Simulation summary

formula	space group	method	net moment [μB/atom]
ThCu4Al8	I4/mmm	r²SCAN	0.00
Rb2SnCl4	Fmm2, orthorhombic	r2SCAN+rVV10	0.00